Calculations on V(Sn)⁰ (site 3 of 4) in trigonal ordered Sn₀.₅Ge₀.₂₅Si₀.₂₅ (space group P3m1) (relative to the pure elements, supercell of 32 atoms) with r2SCAN yield a formation energy of 3.05 eV.
Calculations on the (110) face of orthorhombic Co3 La2 (space group Cmce) (film 8.5 angstroms in thickness) with r2SCAN yield a density of states within about 0.2 eV of the Fermi level of 0.831 states/eV per atom, a spin polarisation near the Fermi level of -39.27 % and a largest spin moment on one atom of 1.622 μB.
With LDA, we obtain for the (001) surface of Ir2Co3 (space group Immm) (12.9 Å film) a work function of 4.90 eV.
Calculations on Pb(In) in a sheet of InTe (indium monotelluride) (12.5% Pb-doped) with PBE (remark: doubtful: the k-mesh, or the interpolation on it, may be too coarse) yield a work function of 4.21 eV.
Calculations on In(Si) (site 2 of 2) in monoclinic ordered Sn₀.₂₅Si₀.₇₅O₂ (space group C2) (substitution level 1/6) with SevenNet-0+D3(BJ) (machine-learned potential) yield a substitution energy of 6.65 eV.
With RPBE, we obtain for V(Te)⁰ (site 2 of 2) in a sheet of MoTe₂ (molybdenum ditelluride) (supercell size: 36 atoms) a work function of 4.46 eV.
Calculations on a nanosheet of Bi2 S3 Sb2 Se1 Te2 with PBE+D3 yield an electron affinity of 4.94 eV.
Calculations on orthorhombic Mg2 S1 Te3 Zn2 (space group Pmm2) with PET-MAD-S 1.6 (machine-learned potential) yield a volume of 28.3 Å³/atom.
Calculations on orthorhombic C3 Hf3 N2 Nb1 Zr1 (space group Imm2) with r2SCAN yield a density of states within about 0.4 eV of the Fermi level of 0.252 states/eV per atom and an energy of mixing from Hf4NbC3N2 and Zr4NbC3N2 in the Imm2 structure of 3.068 meV/atom.
Calculations on the (110) face of body-centered cubic gold (film 9.2 angstroms in thickness) with PW91+SOC (remark: doubtful) yield a density of states within about 0.2 eV of the Fermi level of 0.319 states/eV per atom.
With PBE, we obtain for the (001) surface of rock-salt LaSe (space group Fm-3m) (12.2 Å film) a computed band gap of 0.00 eV. Experimentally, bulk LaSe (NaCl type, Fm-3m) has a band gap of 0 eV (a metal, no gap).
With AM05, we obtain for the (11-20) face of rhombohedral Al1 As1 Ga1 Sb1 (space group R3m) (film 6.4 angstroms in thickness) an ionization energy of 4.80 eV.
Calculations on the (010) surface of Ta2WCN2 (space group Amm2) (13.8 Å film) with PBEsol (remark: doubtful: it includes the strain energy of another functional's geometry) yield a surface energy of 3.54 J/m2.
Calculations on trigonal Fe1 Ni1 Pt1 (space group P3m1) with SevenNet-l3i5 (machine-learned potential) yield a volume of 12.6 Å³/atom.
Calculations on the (110) face of tetragonal ordered Sc₀.₈In₀.₂N (space group I4/mmm) (film 9.0 angstroms in thickness) with PBEsol yield a mean distance to the nearest neighbour of 2.188 Å, a distance between the film's outermost nuclei of 6.943 Å and a shortest distance between two atoms of 2.155 Å.
With PBEsol, we obtain for a neutral Mg-on-Y antisite (next to 6 Mg and 6 Y) in MgY2 (space group R32) (24-atom cell) a mean outward shift of the defect site's first shell of neighbours of -0.018 Å and a largest shift of a host atom of 0.053 Å.